Calculated properties

Si2Ta (P6_222), unsupported nanowire of diameter 0.59 nm with its axis along [2-1-10], made, 9 atoms per unit cell, composition Ta3Si6, T = 300 K, transport along the wire axis / PBEsol on rescaled r2SCAN geometries (remark: not checked against measurements; partly reconstructed from the ideal cut) / ballistic conductance Gb: 1.01 G₀ / specific ballistic conductance Gb/A: 0.290 ×10¹⁵ S/m² / ballistic conductance per unit area normalised by its bulk value: 0.776 / CRTA conductivity divided by the bulk value at identical τ: 1.00